According to a mean-field microkinetic model on RPBE//rev-vdW-DF2 (worse than guessing on published processes), Ni thermal ALD on the Ni(111) surface with alternating Ni(dmap)2 and SiH(CH3)3 pulses, Ni(dmap)2 first (doses: 10 Pa for 2 s then 100 Pa for 10 s, with 5 s purges, dmap: 1-dimethylamino-2-propoxide) (remark: this model missed its lab check; the model has no sink for the precursor's carbon, so any that stays limits growth; no growth of Ni, with solid C favoured; that may be false, as this functional puts deposition too far uphill) has a net Ni deposition per ALD cycle at 100 °C of 0.00 atoms/nm², a net Ni deposition per ALD cycle at 200 °C of 0.00 atoms/nm², a net Ni deposition per ALD cycle at 300 °C of 0.00 atoms/nm² and a net Ni deposition per ALD cycle at 400 °C of 0.00 atoms/nm².